- one HF molecule on free-standing graphene with a divacancy whose 4 rim atoms are replaced by O: transition-state theory on rev-vdW-DF2 on r²SCAN+rVV10 geometries (remark: not checked against measurements; rough, by a factor of ten or more; no tunnelling) per-pore rate of crossing the membrane barrier as log₁₀(r/s⁻¹), from the free gas at 25 °C and 1 bar -48.5, per-pore rate of crossing the membrane barrier as log₁₀(r/s⁻¹), from the free gas at 400 °C and 1 bar -18.9